DFT results

| formula | case | method | remark | E − E_ref (ref.: bulk monoclinic P21/c with isolated H2O at 0 K) [meV per cation] |
|---|---|---|---|---|
| unsupported 2-cation-layer (010) slab cleaved from ferroelectric o-HfO2 (Pca21) | polar axis c, with 2 H2O taken up on each face per 26 Å² cell | one-shot HSE06 on r2SCAN+rVV10 orbitals and geometries | not checked against measurements | 27.2 |